First-principles data

* CsRbC₂N₂ (Pc), 2/2 superlattice: DD-PBE0 photon energy at which the absorption coefficient reaches 10 μm⁻¹ 9.733 eV, 589 nm reflectivity 3.991 %, refractive index at 589 nm 1.499, extinction coefficient κ (λ = 589 nm) 0.000, refractive index at 193 nm 1.593, extinction coefficient κ (λ = 193 nm) 0.000
* Sc₃B (R3̄m): DFT (PBEsol) formation energy 0.05 eV/atom
* InTe (P6₃/mmc): DFT (LDA) (remark: doubtful: it includes the strain energy of another functional's geometry) formation energy -0.29 eV/atom [measured: InTe (I4/mcm): formation enthalpy = -17.2 kcal/mol, or -0.373 eV/atom (298 K)]
* PbAt₂, freestanding sheet, bilayer, one layer rotated by 180°, At directly above Pb: r2SCAN+rVV10 binding energy per unit area between the two layers 0.205 J/m²
* Ti₂AgAu (Pmm2), 1/1 superlattice: hybrid DFT (HSE06) volume 17.1 Å³ per atom
* NbMoSe₄ (R3m), 4/4 superlattice: rev-vdW-DF2 near-Fermi-level density of states (DOS, window half-width ≈ 0.4 eV) 0.395 states/eV per atom
* Sb₂SSe₂, freestanding sheet, bilayer, parallel stacking, Se over Se: rev-vdW-DF2 VBM depth below vacuum 5.49 eV
* Lu2TaNbO8 (C2), 1 + 1 superlattice: DFT (PBEsol) conduction-band effective mass 3.45 m_e
* FrCdAs (P6̄m2): hybrid DFT (HSE06) polycrystalline shear modulus in the Voigt-Reuss-Hill approximation 15.77 GPa, Hill Young's modulus E_H 39.37 GPa, c11 68.67 GPa, c12 26.06 GPa, c13 6.54 GPa, c33 37.22 GPa
* HfScRu (Pmma), 2/2 superlattice: PET-OMAD-S (machine-learned potential) volume 18.4 Å³ per atom
* LiCu₃ (I4/mmm): MACE-MPA-0 (machine-learned potential) formation energy -0.04 eV/atom
* YSiGe (P6/mmm), 4/4 superlattice: r2SCAN+D3(BJ)+SOC calculated energy gap 0.00 eV
* TaMn₂B (Cmcm): PBEsol+DMFT largest paramagnetic-state d-shell local moment at long times 0.300 Bohr magnetons, largest instantaneous d-shell magnetic moment 1.922 Bohr magnetons, quasiparticle mass enhancement 1/Z 1.382
* Na₂NbCl₂Br₄ (C2/m): DFT (PBEsol) volume 27.6 Å³ per atom
* Cu₂Ni₂InSb (P4̄m2), 2/2 superlattice: TASK near-Fermi-level density of states (DOS, window half-width ≈ 0.4 eV) 0.607 states/eV per atom
* AgAuCu₂Co₂Sn₂ (Pmmm), 1/1 superlattice: SevenNet-0 (machine-learned potential) volume 15.5 Å³ per atom